First-principles data

r²SCAN+rVV10 gives F2H18N2PdSn6 (space group C2/m, monoclinic) (remark: doubtful) an effective mass of electrons of 0.81 m_e.

PBEsol gives CsF4Rb (space group I41/amd, tetragonal) (remark: doubtful) an effective mass of electrons of 3.65 m_e.

PBEsol gives Cs3FO4S (space group P-43m, cubic) an effective mass of electrons of 0.45 m_e.

HSE06 predicts that C6H16I2N2Pd (space group C2/c) (at 2 GPa) has an effective mass of electrons of 1.04 m_e.

r2SCAN predicts that As3I2NaO4 (space group Amm2, orthorhombic) (under 8 GPa) has an effective mass of electrons of 0.34 m_e.

MS2 gives Ba2Bi2O7 (space group C2/m) an effective mass of electrons of 0.62 m_e.

HSE06 gives Ba2BiLi2Sb (space group P-6m2, hexagonal) (applied [0001]–[11-20] shear of +1.5%) (remark: doubtful) an effective mass of electrons of 0.34 m_e.

AM05 gives CsPbInBr5Cl (space group P1) (at 1.5 GPa) an effective mass of electrons of 0.66 m_e.

r2SCAN gives GaO4P (space group C2/m, monoclinic) an effective mass of electrons of 0.40 m_e.

r2SCAN predicts that CsAgAu2Se2 (space group C2/m) (-1.6% biaxial strain in the (001) plane) (remark: doubtful) has an effective mass of electrons of 0.38 m_e.

SG4 predicts that ClIPSbSr4 (space group P-1, triclinic) (P-1 ordering) has an effective mass of electrons of 0.40 m_e.

HSE06 predicts that GeS4Si (space group I-4, tetragonal) (under biaxial strain of -1% in the (100) plane) has an effective mass of electrons of 1.00 m_e.

LDA gives NaO3Ta (space group Cmmm, orthorhombic) an effective mass of electrons of 0.47 m_e.

PBEsol predicts that Ba4O12RuSn2Ti (space group R-3m, rhombohedral) (remark: doubtful) has an effective mass of electrons of 3.37 m_e.

r2SCAN gives KLaO6SnZr (space group I-4, tetragonal) an effective mass of electrons of 0.86 m_e.

r2SCAN predicts that Sr3Al3Ge2TaO14 (space group P321) (on the lattice of Sr3Ga3Ge2TaO14) has an effective mass of electrons of 0.47 m_e.

PBEsol gives Mg3La2O6 (space group R3m) an effective mass of electrons of 0.55 m_e.

MS1 gives ferroelectric orthorhombic O2Zr (under biaxial strain of -1.5% in the (010) plane) (remark: doubtful) an effective mass of electrons of 1.89 m_e.

PBEsol+D3 predicts that BaCdO2 (space group P3121) has an effective mass of electrons of 0.39 m_e.

PBEsol gives Mg3S2Se4Zn3 (space group P3m1, trigonal) (under 4 GPa) an effective mass of electrons of 0.16 m_e.

PBEsol predicts that CdHg2MgTe4 (space group Pmm2, orthorhombic) (remark: doubtful: the gap is so narrow that the bands may be inverted) has an effective mass of electrons of 0.03 m_e.

r2SCAN predicts that LaLiNiSi (space group F-43m, cubic) has an effective mass of electrons of 0.62 m_e.

PBEsol predicts that Cu2MnS3SeSi (space group Cm, monoclinic) has an effective mass of electrons of 1.51 m_e.

PBEsol predicts that HgIn4P4S (space group R3m, rhombohedral) has an effective mass of electrons of 0.04 m_e.

rev-vdW-DF2 predicts that HfSe6Zr2 (space group P-31c, trigonal) (remark: doubtful: the gap is so narrow that the bands may be inverted) has an effective mass of electrons of 0.43 m_e.

PBEsol predicts that NbO7Y3 (space group Cmcm, orthorhombic) (+2.4% (001) biaxial strain, out-of-plane dimension fixed) (remark: doubtful) has an effective mass of electrons of 1.42 m_e.

PBEsol+D3 predicts that Kr (space group Fm-3m, cubic) (under 6 GPa) has an effective mass of electrons of 0.34 m_e. As measured, Kr (solid, Fm-3m) at ambient pressure has an electron mass of 0.5 m_e (from Wannier series of methyl iodide impurity, impurity absorption spectra).

optB88-vdW predicts that InO4Ta (space group Cmcm, orthorhombic) has an effective mass of electrons of 0.61 m_e.

PBEsol predicts that AgGaTe2 (space group I-42d) (+1% biaxial strain in the (001) plane) (remark: doubtful: the gap is so narrow that the bands may be inverted) has an effective mass of electrons of 0.04 m_e.

LDA predicts that C10H6O6 (space group C2/c, monoclinic) (under 4.5 GPa) has an effective mass of electrons of 2.22 m_e.

r2SCAN gives SrAg6F8 (space group R-3) an effective mass of electrons of 0.62 m_e.

LDA gives filled beta-cristobalite-type CsTaN2 (space group Fd-3m) an effective mass of electrons of 0.36 m_e.